ReMo2S4Se2 in Cm, No. 8 was studied in rev-vdW-DF2 (remark: doubtful: the average over energy may be far from the value at the Fermi level itself, and can even change the other way), where its electronic density of states near the Fermi level (within about 0.2 eV) equals 0.579 states/eV per atom. LuLiSSe in C2/m was studied in GGA-PBEsol, where its density equals 5.486 g/cm^3, its average nearest-neighbor distance equals 2.545 Å, its unit cell dimension a equals 14.78 Å, its b-axis length equals 3.861 Å, its c equals 6.783 Å and its angle β between the conventional lattice vectors a and c equals 113.6 degrees. Within PBEsol+D3(BJ), Bi2In8AsP3 in Pm, No. 6 (remark: doubtful: it includes the strain energy of another functional's geometry) is found to have an E_form of -0.01 eV per atom. Within GGA-PBEsol, Cu2Fe3Ho in P6/mmm, No. 191 is found to have a total magnetic moment per atom of 1.59 μB/atom. Within mBEEF, Pt2B in Pnnm (at 8 GPa) is found to have an electronic density of states near the Fermi level (within about 0.2 eV) of 0.242 states/eV per atom. Si2H8N2 in P21/c, No. 14 was studied in DD-RSH-CAM, where its theoretical minimum direct band gap equals 5.999 eV. ordered SnS0.75Te0.25 in Cmmm, No. 65 (at 8 GPa) was studied in PET-OMat-S (machine-learned potential), where its volume per atom equals 23.8 A^3/atom. Mn3N in P6322 (-1.6% biaxial strain in the (10-10) plane) was studied in r²SCAN, where its c equals 4.448 Å, its density equals 6.568 g/cm^3, its average nearest-neighbor distance equals 1.946 Å, its distance from nitrogen to the closest atom in its first coordination shell equals 1.942 Å, its longest center-to-vertex distance in the N coordination polyhedron equals 1.959 Å and its perpendicular strain ε⊥ along the (10-10) normal equals 1.121 %.